Calculated properties

At the PBEsol level, Si: the Si(001) surface with 2 Br and 1 H added, and 2 Si removed, structure 5b4c83 shows a relative energy (starting structure = 0) of -2.91 eV.